DFT results

low-density amorphous InGaZnO4 (5.53 g/cm³), O atom (bonded to 2 In and 2 Zn at 2.05 to 2.15 Å), undefected host, quenched structure no. 5 by r²SCAN with semicore states (remark: such values missed their lab check; a learned potential made the glass) -> quadrupole coupling C_Q of ¹⁷O 1.93 MHz
clean W(110) surface, NH3 adsorbed on a full inhibitor layer of butanethiol (bound by BuSH → C4H9* + S* + ½ H2; 2.7 per nm²), surface cell area 1.48 nm², p = 10 Pa by transition-state theory on optB88-vdW//r²SCAN+rVV10 (remark: r2SCAN+rVV10 missed its lab check on layers' densities and losses; includes a rearrangement of the surface) -> log10 of the equilibrium fractional coverage by the intact molecule, ignoring reactions (250 °C) -9.8
silanol-terminated SiO2 (α-cristobalite, (101) face) with 4.9 single ≡Si–OH sites per nm², N atom (in C4H12NOSi; bonded to 2 C and Si; accepting an H bond from O) of the adsorbed product of the step O-SiMe2(NMe2)* + N2O → O-SiMe(NMe2)(OMe)* + N2 (earlier: SiMe2(NMe2)2 binds at O-H and loses NMe2 as HNMe2), θ = 0.61 nm⁻² by PBEsol ΔSCF on r²SCAN+rVV10 geometries (remark: its lab check passed, but had no case like this; the product may have lower forms) -> core-level N 1s binding energy (from the vacuum level of the adsorbate-free surface, calibrated to one measured line) 404.82 eV
clean Ru(0001) surface, C atom (bonded to 3 H and Al, and to Ru of the surface; C-Al 2.11 Å, C-surface Ru 2.34 Å) of intact adsorbed AlMe3, θ = 0.99 nm⁻² by r²SCAN+rVV10 (remark: at best metastable, as a reacted form is lower) -> shortest bond length C-H 1.09 Å, longest bond length C-H 1.12 Å, height above the adsorbate-free surface's top heavy atom 2.4 Å
otherwise clean silicon (001) surface with (2×1) terraces separated by rebonded SB steps, reaction CH3* + H* → CH4(g) (recombinative desorption) at the two atoms of the upper terrace's last dimer (Ge-CH3 and Ge-H), 4.73 nm² simulation cell by r²SCAN+rVV10 (remark: not checked against measurements; a structure isn't fully relaxed; other bonds change too; the steps were kept buckled, though a level form with spins is lower in some methods; the surface rearranged as it relaxed) -> reaction energy (to the separated products) 0.92 eV, reaction energy (to the adsorbed products, before desorption) 0.77 eV, desorption energy of the gaseous product 0.15 eV
free pair of neutral germanium and tungsten atoms, lowest-energy spin-unrestricted solution found by scalar-relativistic r²SCAN -> expectation value of S² (0.35 Å apart) 0.00, expectation value of S² (0.4 Å apart) 0.00, expectation value of S² (0.45 Å apart) 0.00, expectation value of S² (0.5 Å apart) 0.00, expectation value of S² (0.6 Å apart) 0.00, expectation value of S² (0.7 Å apart) 0.00
dissociation of adsorbed RhCl(CO)2 into adsorbed Rh(CO)2 and Cl on CO-precovered Rh(111) (7.9 CO per nm²), periodic surface cell of 1.01 square nanometres by harmonic transition-state theory on r²SCAN+rVV10//rev-vdW-DF2 (remark: the same calculation in rev-vdW-DF2 missed its lab check on clean surfaces' barriers; the barrier may be too high, as the path starts above the reactants' lowest state; the layer rearranges into a higher form than its reference, and a lower one may exist; any barrier to entering the layer is left out; the slab's lower magnetic state isn't used; may be too fast, as any rise to the separated fragments isn't counted) -> log10 of the reaction probability per collision from the gas (300 °C, if the layer doesn't block it) 0.0
a-HfO2 with a surface OH coverage of 6.7 per nm², reaction Ru(EtCp)2 → Ru(EtCp)* + EtCp* (Ru(EtCp)2 = bis(ethylcyclopentadienyl)ruthenium), surface cell area 1.19 nm², p = 10 Pa by transition-state theory on HSE06-D3(BJ)//r²SCAN+rVV10 (remark: r2SCAN+rVV10 missed its lab check on sticking probabilities; crowded by its periodic images; one patch of a glass that a learned potential made; the product can fall back, so it assumes a further step that takes 1 s; the saddle may be that of another motion; with estimated vibrations) -> log10 of the net rate per site in s⁻¹, ignoring competing reactions (150 °C) -36.7, log10 of the net rate per site in s⁻¹, ignoring competing reactions (250 °C) -30.0, log10 of the net rate per site in s⁻¹, ignoring competing reactions (350 °C) -26.5, log10 of the net rate per site in s⁻¹, ignoring competing reactions (450 °C) -24.8
one Co adatom on unsupported graphene with one missing C atom, under 6% biaxial tension, relaxed adsorption geometry by r²SCAN+rVV10 -> Bader charge of Co 0.72 e, Hirshfeld moment of Co 0.31 μB, net spin moment 1 μB, shortest Co-C distance 1.81 Å
GaN (P63mc), wurtzite structure, in compression along [2-1-10], other stresses relaxed by r²SCAN (remark: past the peak, where the crystal may have given way; past the first instability in r2SCAN) -> volume change (at 28% compressive strain) -16.1 %
W(CO)6 adsorbed on hydroxylated m-ZrO2(-111), 4.5 bridging OH nm⁻², adsorbed as the whole molecule, 0.75 per square nanometre by r²SCAN+rVV10 -> deformation energy of the surface 0.03 eV, deformation energy of the adsorbate 0.03 eV, interaction energy of the deformed adsorbate and surface -0.79 eV, nonlocal dispersion term of the adsorption energy -0.44 eV
Mo(110)-(2×1) with 0.5 ML of O in threefold hollow sites, surface Mo atom (bonded to O and 10 Mo, and to O of the adsorbate; 1.1 Å below the adsorbate-free surface's top heavy atom) beside intact adsorbed CF3COOH, θ = 0.89 nm⁻² by r²SCAN+rVV10 (remark: at best metastable, as a reacted form is lower) -> bond length Mo-O 2.04 Å, shortest bond length Mo-Mo 2.61 Å, longest bond length Mo-Mo 3.17 Å, bond length Mo-O (to the adsorbate) 2.28 Å
tetragonal Pt8In2As (#123), after r2SCAN structural relaxation by r²SCAN -> product ρλ of resistivity and mean free path (constant mean free path, along a) 20.4 ×10⁻¹⁶ Ω m², product ρλ of resistivity and mean free path (constant mean free path, along c) 23.5 ×10⁻¹⁶ Ω m², product ρλ of resistivity and mean free path (constant mean free path, from the conductivity's mean over directions) 21.3 ×10⁻¹⁶ Ω m²
free pair of neutral copper and germanium atoms, lowest-energy spin-unrestricted solution found by scalar-relativistic r²SCAN -> expectation value of S² (1.2 Å apart) 3.76, expectation value of S² (1.3 Å apart) 3.76, expectation value of S² (1.4 Å apart) 3.76, expectation value of S² (1.5 Å apart) 0.76, expectation value of S² (1.6 Å apart) 0.76, expectation value of S² (1.8 Å apart) 0.76
(CH3)3CNH2 adsorbed on N/Ti-terminated TiN(100) by rev-vdW-DF2 (remark: this method missed its lab check) -> adsorption energy (negative if bound) -1.07 eV, formation energy (against CH4(g), NH3(g) and H2(g)) 1.53 eV
the gas-phase ion-pair formation e⁻ + PCl2(OtBu) → PCl(OtBu)⁺ + Cl⁻ + e⁻ by B2GP-PLYP-D3(BJ)//ωB97X-D3(BJ) (remark: not checked against measurements) -> thermochemical threshold energy at 0 K 6.92 eV
zincblende gallium(III) phosphide (#216), Sb at the Ga position, charge state +2, free-carrier scattering neglected, defect concentration 1 × 10²⁰ cm⁻³, T = 300 K, RTA by r²SCAN + T-matrix and Boltzmann transport (remark: this method missed its lab check on dopants that give free carriers; the defect's scattering is probably a little low) -> phonon frequency (below which 50% of the heat is carried) 1.7 THz, phonon mean free path (below which 50% of the heat is carried) 590 nm
bixbyite In2O3 (Ia-3), Hf on In's site, C2-symmetric In site, charge +1 by HSE -> distance from Hf to O (the 2 nearest O) 2.05 Å, stretching force constant between Hf and O (the 2 nearest O) 7.2 eV/Å², distance from Hf to O (the 3rd to 4th nearest O) 2.08 Å, stretching force constant between Hf and O (the 3rd to 4th nearest O) 6.6 eV/Å², distance from Hf to O (the 5th to 6th nearest O) 2.16 Å, stretching force constant between Hf and O (the 5th to 6th nearest O) 3.3 eV/Å²
first intermediate in the aqueous cleavage of the Si-Ge bond of SiH(GeH3)F-GeH3 (a cluster model of SiGe) by water, 3 further explicit waters, in pure water, associative path; at this point: adduct by B3LYP-D4/C-PCM -> Si-Ge distance (bond to the leaving group) 2.403 Å, Si-O distance (new bond) 1.877 Å, angle between the new bond and the bond to the leaving group 90 degrees
non-crystalline Hf2Si2O5N2, reaction Si-O + HF → Si-F + H-O of one molecule with one Si-O bond, at one 1.59 Å bond picked as typical, with the attacked Si bonded to 2 O and 2 N, and the leaving O to 1 Si and 1 Hf at an angle of 171° to the bond by transition-state theory on r²SCAN+rVV10 (remark: not checked against measurements; a learned potential made the glass; other bonds change too; may be several orders of magnitude too high; the search is unsure in glasses with a metal; includes the molecule's move from another atom, where it may react more easily; rough, as the saddle's unstable mode wasn't resolved; the attacked bond doesn't fully break; no tunnelling or back reaction) -> log10 of the rate constant in s⁻¹ (once the molecule is beside the bond, 25 °C) -11.8
gas-phase reaction InH2Cl → InH2 + Cl by PBE0-D3(BJ) (remark: not checked against measurements) -> bond dissociation enthalpy at 298 K 407.1 kJ/mol, reaction entropy at 298 K and 1 bar 123 J/(mol K)
free pair of neutral cobalt and indium atoms, lowest-energy spin-unrestricted solution found by scalar-relativistic r²SCAN -> expectation value of S² (0.7 Å apart) 0.00, expectation value of S² (0.8 Å apart) 2.02, expectation value of S² (0.9 Å apart) 2.05, expectation value of S² (1 Å apart) 2.02, expectation value of S² (1.1 Å apart) 2.02, expectation value of S² (1.2 Å apart) 0.00
Ir(111) clean surface, reaction WF5* → WF4* + F* (further dissociation; following WF6 → WF5* + F*; the grafted W is bonded to three Ir of the surface), 1.02 nm² simulation cell by RPBE//r²SCAN+rVV10 (remark: not checked against measurements) -> activation barrier (from the start of the path) 0.07 eV, reverse barrier 0.11 eV
Ta(NH)Cl* isomerization to Ta(HCl)N* on ε-TaN(10-11) (N termination) by r²SCAN+rVV10//rev-vdW-DF2 (remark: the same calculation in rev-vdW-DF2 missed its lab check; only an estimate, as no saddle converged) -> activation barrier from the adsorbed reactant 2.83 eV